DFT results

PBEsol on HSE06 geometries run on zinc-blende GaAs (F-43m), B on Ga's site next to Ga on As's site, charge -1, spin 1/2, about Cs symmetry, nucleus: As with 4 Ga at 2.45 to 2.46 Å, 4.1 Å from the atom with the most spin, mean of 2 alike (remark: rough, as it's sensitive to the k-mesh) finished: ⁷⁵As nuclear quadrupole coupling constant = -13.9 MHz